First-principles data

Calculations on CdInBr<sub>3</sub> (No. 62) with HSE06 yield a calculated direct band gap of 3.07 eV and a calculated energy gap including spin-orbit interaction of 2.83 eV.
Calculations on CaAg<sub>2</sub>Te<sub>2</sub> (No. 164) with HSE06 yield a calculated direct band gap of 1.83 eV.
With HSE06, we obtain for Gd2US5 (Pnma) a calculated direct band gap of 1.61 eV.
Calculations on Mg<sub>3</sub>O(OH)<sub>4</sub> (No. 164) with HSE06 yield a calculated direct band gap of 5.84 eV.